formula	space group	theory	net magnetic moment μ [μB/atom]
Be3Nb2S6	Pm	DFT (r2SCAN)	0.00
YAu2Ge2	I4/mmm	DFT (r2SCAN)	0.00
FeF4	P-1	DFT (PBE)	0.00
PdAgF3	R-3c	DFT (r2SCAN)	0.00